| crystal | symmetry | case | functional | remark | result | measured |
|---|---|---|---|---|---|---|
| ordered GeS0.4Te0.6 | Cm | neutral V_S (site 1 of 2), relative to the pure elements, supercell of 30 atoms | DFT (PBEsol) | - | formation energy E_f 2.27 eV | - |
| GePdPtSi | P21/m | - | DFT (PBE) | - | V/N 16.0 Å³ per atom | - |
| InP | - | film with its surfaces parallel to the (10-10) planes, ca. 10 Å thick | DFT (PBE) | - | density of states within about 0.2 eV of the Fermi energy 0.485 states/eV per atom | - |
| HfSTe | - | sheet | DFT (PBE) | doubtful | E_vac − E_F 4.56 eV | - |
| As2CaO6 | P-31m | - | HSE06@PBE | - | theoretical band gap 5.61 eV | - |
| NbV2B3 | I4/mmm | - | PET-OMat-S (machine-learned potential) | doubtful: the cell and its end members may not have kept one structure | E_mix (ref. VB and NbB, both Fm-3m) 65.06 meV/atom | - |
| LiTaO3 | C2/m | - | MACE-MPA-0 (machine-learned potential) | - | heat of formation -2.82 eV/atom | LiTaO3 (hexagonal, R3c): formation enthalpy -1419.2 kJ/mol (298 K) |
| AsMnW(100) surface | P4/nmm | t_film = 9.4 Å | DFT-LDA | doubtful | theoretical band gap 0.00 eV | - |
| CoRh(10-10) surface | P63/mmc | t_film = 4.5 Å | DFT (PBEsol) | - | E_surf 2.38 J/m^2 | - |
| AsIn5N4(100) surface | Imm2 | t_film = 7.3 Å | DFT (PBE) | - | average nearest-neighbor distance 2.186 angstrom; slab thickness between the outermost nuclei 7.275 angstrom; shortest interatomic distance d_min 2.097 angstrom | - |
| ZrTe2O8 | P-3m1 | - | HSE06 hybrid DFT | - | theoretical band gap 4.36 eV | - |
| Ge2S5SbSc | P3m1 | - | DFT-LDA | doubtful | electron effective mass 0.76 mₑ | - |